DFT results

Crystal, Space group, System, Functional, Result, experimental value
Ti4GeN3, "P63/mmc, No. 194", -, r2SCAN+rVV10, density ρ 5.76 g/cm3; energy above the lowest-energy combination of other phases 9 meV atom⁻¹; cohesive energy (E_coh) 6.45 eV/atom; DOS(EF) 0.44 per eV per atom, -
alpha-GeSe, Pnma, -, r2SCAN, density ρ 5.08 g/cm3; energy above the lowest-energy combination of other phases 36 meV atom⁻¹; cohesive energy (E_coh) 3.41 eV/atom, "density 5.6 g/cm³ (orthorhombic, 298 K), cohesive energy 642 kJ/mol (heats of formation)"
BiSbTe4, "Cm, No. 8", -, r2SCAN+rVV10, density ρ 6.73 g/cm3; energy above the lowest-energy combination of other phases 40 meV atom⁻¹; cohesive energy (E_coh) 2.69 eV/atom, -
Co3TiO8, "P21/c, No. 14", -, r2SCANh, density ρ 5.49 g/cm3; energy above the lowest-energy combination of other phases 150 meV atom⁻¹, -
Mg2FeSbO6, "R3, No. 146", -, r2SCAN+U, density ρ 5.06 g/cm3; energy above the lowest-energy combination of other phases 16 meV atom⁻¹, -
NbIr2B2, "C2/m, No. 12", -, r2SCAN, density ρ 13.50 g/cm3; energy above the lowest-energy combination of other phases 157 meV atom⁻¹; cohesive energy (E_coh) 7.04 eV/atom; DOS(EF) 0.38 per eV per atom, -
BiB3O6 (bismuth triborate), "Pca21, No. 29", -, r2SCAN, density ρ 6.34 g/cm3; energy above the lowest-energy combination of other phases -18 meV atom⁻¹; cohesive energy (E_coh) 6.10 eV/atom, BiB3O6 (C2): density 5.01 g/cm³
RbTlGa2Te3, "C2/m, No. 12", -, r2SCAN+rVV10, density ρ 5.66 g/cm3; energy above the lowest-energy combination of other phases 14 meV atom⁻¹; cohesive energy (E_coh) 3.00 eV/atom, -
RbTlMn3Te4, "Pbam, No. 55", -, r2SCAN+rVV10, density ρ 5.62 g/cm3; energy above the lowest-energy combination of other phases 1 meV atom⁻¹; cohesive energy (E_coh) 3.33 eV/atom, -
Li2MgCd4SiTe8, "I-4m2, No. 119", -, r2SCAN+rVV10, density ρ 4.92 g/cm3; energy above the lowest-energy combination of other phases 53 meV atom⁻¹; cohesive energy (E_coh) 2.78 eV/atom, -
RuOsB2, "P-6m2, No. 187", -, r2SCAN, density ρ 12.75 g/cm3; energy above the lowest-energy combination of other phases -1 meV atom⁻¹; cohesive energy (E_coh) 7.01 eV/atom; DOS(EF) 0.23 per eV per atom, -
Ta3Ge, "Pnma, No. 62", -, r2SCAN, density ρ 14.76 g/cm3; energy above the lowest-energy combination of other phases 88 meV atom⁻¹; cohesive energy (E_coh) 7.18 eV/atom; DOS(EF) 0.49 per eV per atom, "Ta3Ge (Fe3P type, I-4): density 14.83 g/cm³ (X-ray density, X-ray powder diffraction)"
La3Cu2O4Se2, "I4/mmm, No. 139", -, r2SCAN, density ρ 6.30 g/cm3; energy above the lowest-energy combination of other phases 26 meV atom⁻¹; cohesive energy (E_coh) 5.77 eV/atom; DOS(EF) 0.36 per eV per atom, -
Be15FeO16, "Cm, No. 8", -, r2SCAN+U, density ρ 3.22 g/cm3; energy above the lowest-energy combination of other phases 65 meV atom⁻¹, -
Mg3B4O, "R-3m, No. 166", -, r2SCAN, density ρ 2.88 g/cm3; energy above the lowest-energy combination of other phases 52 meV atom⁻¹; cohesive energy (E_coh) 4.92 eV/atom; DOS(EF) 0.17 per eV per atom, -
InGa3Se4, "P3m1, No. 156", -, r2SCAN+rVV10, density ρ 5.15 g/cm3; energy above the lowest-energy combination of other phases 19 meV atom⁻¹; cohesive energy (E_coh) 3.46 eV/atom, -
Ca2Ni3Ge, "R-3m, No. 166", -, r2SCAN+rVV10, density ρ 5.80 g/cm3; energy above the lowest-energy combination of other phases 54 meV atom⁻¹; cohesive energy (E_coh) 4.18 eV/atom; DOS(EF) 0.56 per eV per atom, -
Pt5Te6, "R-3m, No. 166", -, r2SCAN+D4, density ρ 11.15 g/cm3; energy above the lowest-energy combination of other phases 0 meV atom⁻¹; DOS(EF) 0.35 per eV per atom, -
Hg5SeS4, "P3m1, No. 156", -, r2SCAN+rVV10, density ρ 7.65 g/cm3; energy above the lowest-energy combination of other phases 45 meV atom⁻¹; cohesive energy (E_coh) 2.07 eV/atom; DOS(EF) 0.01 per eV per atom, -
Nb3V5O20, "P4, No. 75", -, r2SCAN, density ρ 3.92 g/cm3; energy above the lowest-energy combination of other phases 16 meV atom⁻¹; cohesive energy (E_coh) 6.19 eV/atom, -
Lu2CrTaO7, "Imma, No. 74", -, r2SCAN+U, density ρ 8.96 g/cm3; energy above the lowest-energy combination of other phases 66 meV atom⁻¹, -
Li5CaLaTe2, P4/nmm, no spin, r2SCAN, density ρ 3.14 g/cm3; cohesive energy (E_coh) 2.82 eV/atom; DOS(EF) 0.317 per eV per atom, -
La2Cu2O5, "Pnma, No. 62", -, r2SCAN+U, density ρ 5.53 g/cm3; energy above the lowest-energy combination of other phases 47 meV atom⁻¹, -
Co2Ti10N5I3, "P-4m2, No. 115", -, PBEsol, density ρ 5.23 g/cm3; energy above the lowest-energy combination of other phases 140 meV atom⁻¹; DOS(EF) 0.64 per eV per atom, -
PrY4PtAu4Ga30, "P4/m, No. 83", -, r2SCAN, density ρ 7.78 g/cm3; energy above the lowest-energy combination of other phases 37 meV atom⁻¹; DOS(EF) 0.25 per eV per atom, -
InWO4, Cmmm, -, r2SCAN+U, density ρ 8.29 g/cm3; energy above the lowest-energy combination of other phases -34 meV atom⁻¹, -
HgZn7Se4S4, P-42m, -, r2SCAN, density ρ 5.24 g/cm3; energy above the lowest-energy combination of other phases 23 meV atom⁻¹; cohesive energy (E_coh) 2.86 eV/atom, -
Ti3Ni20P6, "R3m, No. 160", -, r2SCAN, density ρ 7.72 g/cm3; energy above the lowest-energy combination of other phases 120 meV atom⁻¹; cohesive energy (E_coh) 4.82 eV/atom; DOS(EF) 0.66 per eV per atom, -
Co3SnGe2, "P-62m, No. 189", -, r2SCAN, density ρ 8.33 g/cm3; energy above the lowest-energy combination of other phases 80 meV atom⁻¹; cohesive energy (E_coh) 4.19 eV/atom; DOS(EF) 0.29 per eV per atom, -
LiScMg2B8, P6/mmm, -, r2SCAN, density ρ 2.72 g/cm3; cohesive energy (E_coh) 5.19 eV/atom; DOS(EF) 0.203 per eV per atom, -
Ba2CdSe3, Pnma, -, r2SCAN+rVV10, density ρ 5.56 g/cm3; energy above the lowest-energy combination of other phases -30 meV atom⁻¹; cohesive energy (E_coh) 4.18 eV/atom, -
Zr7Al, "Fm-3m, No. 225", -, r2SCAN, density ρ 6.18 g/cm3; energy above the lowest-energy combination of other phases 103 meV atom⁻¹; cohesive energy (E_coh) 5.48 eV/atom; DOS(EF) 1.29 per eV per atom, -